- aqueous species Ce(NO3)(OH)(H2O)6²⁺, capped square antiprismatic, singlet, ligand bound by 2 O; ligand, in any protonation state: nitrate: B3LYP-D4/C-PCM with 12 explicit outer waters mean Ce–O_ligand bond distance 2.612 Å, average cerium–hydroxide bond distance 2.142 Å, mean cerium–oxygen distance for inner-sphere water ligands 2.480 Å, number of hydrogen bonds donated to outer-sphere water molecules 11, hydrogen-bond number NHB (donor: outer waters, acceptor: solute) 4